Computed values

HfNbO8Zr2 [P-4m2, tetragonal] (+3% (110) biaxial strain, out-of-plane dimension fixed) was studied in PBEsol, where its average nearest-neighbor distance equals 2.064 Å, its shortest center-to-vertex distance in the Zr coordination polyhedron equals 2.072 Å and its maximum distance from Zr to its first-shell neighbors equals 2.075 Å. Measurements on Bi3Sr (Pm-3m) find a = 5.042 Å (L1_2). Bi3Sr [Pm-3m, cubic] was studied in PBEsol, where its average nearest-neighbor distance equals 3.526 Å, its unit cell dimension a equals 4.987 Å and its average Sr-site bond length (12 nearest neighbors) equals 3.526 Å. Within r2SCAN, Nb2CAs MAX phase [P63/mmc] (+1.5% biaxial strain in the (0001) plane, other dimensions held) is found to have an average nearest-neighbor distance of 2.365 Å, a shortest center-to-vertex distance in the As coordination polyhedron of 2.699 Å and a maximum distance from As to its first-shell neighbors of 2.699 Å. 33R-CSi [R3m, rhombohedral] (+3% [11-20] uniaxial strain, lateral dimensions fixed) was studied in r2SCAN, where its average nearest-neighbor distance equals 1.894 Å, its shortest center-to-vertex distance in the C coordination polyhedron equals 1.893 Å and its maximum distance from C to its first-shell neighbors equals 1.916 Å.